Computed values

| crystal | symmetry | system | theory | remark | result |
|---|---|---|---|---|---|
| AlN (wurtzite), Zn content 8.33% and Si content 8.33% of cation sites | - | (0001) film, equibiaxial strain +3%, one SQS realization, cell contents Al40Zn4Si4N48 | r2SCAN+rVV10 | - | mean Bader charge of Al 2.50 e; mean Bader charge of Zn 1.10 e; mean Bader charge of Si 3.12 e; mean Bader charge of N -2.43 e |
| InAs (space group F-43m) doped with C to 1.1×10²¹ cm⁻³ (6.25% substitution of As) | - | neutral dopants in a periodic supercell, lattice constants fixed at the undoped r2SCAN+rVV10 values, without SOC | HSE06 on r2SCAN geometries | not checked against measurements | Fermi level below the valence band edge 0.281 eV; Fermi level below the conduction band edge 0.481 eV |
| reaction SiH3SiH* → SiH3* + SiH* on Si/Ti-terminated C54-TiSi2(131) (axes a < b < c) | - | - | harmonic transition-state theory on optB88-vdW//rev-vdW-DF2 | the same calculation in rev-vdW-DF2 missed its lab check on barriers | log10 of the backward rate constant in s⁻¹ (300 °C, per site at unit coverages) 6.3 |
| C | Fd-3m, No. 227 | (Al_C–As_C) defect complex, most favourable atomic arrangement for each defect charge | HSE06 | the pair may not be bound | change in formation energy at a hydrostatic volume change of -1.5% (charge +1, Fermi level at the valence band top) 823 meV; change in formation energy at a hydrostatic volume change of +1.5% (charge +1, Fermi level at the valence band top) -807 meV; change in formation energy at -2% biaxial strain in the (001) plane in the most favourable orientation (charge +1, Fermi level at the valence band top) 2061 meV; change in formation energy at +2% biaxial strain in the (001) plane in the most favourable orientation (charge +1, Fermi level at the valence band top) -1659 meV; change in formation energy at -1% strain under uniaxial stress along [110] in the most favourable orientation (charge +1, Fermi level at the valence band top) 400 meV; change in formation energy at +1% strain under uniaxial stress along [110] in the most favourable orientation (charge +1, Fermi level at the valence band top) -528 meV |
| gaseous WHF4 | - | name: tetrafluorohydridotungsten | ωB97X-D3(BJ) | - | W-H distance 1.673 Å; shortest W-F distance (center to ligand) 1.820 Å; longest W-F distance (center to ligand) 1.892 Å; smallest F-W-F angle 90 degrees; largest F-W-F angle 179 degrees; smallest F-W-H angle 91 degrees |
| sapphire (Al2O3) | - | substitutional vanadium on the aluminum site, net charge: -1, number of unpaired electrons: 3 | PBEsol | - | distance from V to O (the 3 nearest O) 2.02 Å; stretching force constant between V and O (the 3 nearest O) 9.1 eV/Å²; distance from V to O (the 4th to 6th nearest O) 2.07 Å; stretching force constant between V and O (the 4th to 6th nearest O) 6.2 eV/Å² |
| initially bare Cu(111), after adsorbing 9.1 Cl per nm² | - | removal of one surface atom as CuCl(g), 0.66 nm² cell | r2SCAN+rVV10 | not checked against measurements; an upper bound | removal energy (at the easiest site found, with any ligands taken from the surface) 2.58 eV |
| reaction AlCpI* → Al(Cp)* + I* on Al-terminated Al3Ti(110) | - | - | harmonic transition-state theory on r2SCAN+rVV10//rev-vdW-DF2 | the same calculation in rev-vdW-DF2 missed its lab check on barriers; only an estimate, as no saddle converged | log10 of the forward rate constant in s⁻¹ (200 °C) 9.1; log10 of the forward rate constant in s⁻¹ (300 °C) 9.7; log10 of the forward rate constant in s⁻¹ (400 °C) 10.0; log10 of the backward rate constant in s⁻¹ (300 °C, per site at unit coverages) 9.4 |
| clean (110) surface of molybdenum | - | Al atom (in C4H10Al; bonded to 2 C, and to 4 Mo of the surface) of reacted AlEt3 (split into C4H10Al (on Mo) and C2H5 (on Mo)), adsorption density 0.89 nm⁻² | PBEsol ΔSCF on r2SCAN+rVV10 geometries | its lab check passed, but had no case like this; its calibration, in a metal, may not carry over; other products may be lower | core-level Al 2p3/2 binding energy (from the Fermi level, calibrated to one measured line) 72.19 eV |
| gas-phase dissociation GeH2(OMe) → GeH(OMe) + H | - | - | B2GP-PLYP-D3(BJ)//ωB97X-D3(BJ) | not checked against measurements | bond dissociation energy at 0 K 1.71 eV |
| O at an interstitial site in a-InGaZnO4 | - | settles as a peroxide anion when the defect charge is 0, O coordination 1.84 Å (Ga) and 2.18 Å (In), partner O coordination 1.98 and 2.02 Å (both Zn) | HSE06 | a learned potential made the glass; not checked against measurements, and a related check on crystals missed; the RPA puts such levels lower in energy; one site in one model | transition level below conduction band (0/-2) 0.99 eV |
| a free-standing (0001) film of 6 cation layers cut from wurtzite (P63mc) GaN | - | 2×2 cell, with 3 × (F⁻ added on the positive face and H⁺ added on the negative face) per 35 Å² cell | one-shot HSE06 on r2SCAN+rVV10 orbitals and geometries | this method missed its lab check; sensitive to the arrangement of H; the k-mesh can miss a band edge | ionisation energy (from the bulk band edge, polarization's positive face) 8.19 eV; ionisation energy (from the bulk band edge, polarization's negative face) 4.82 eV |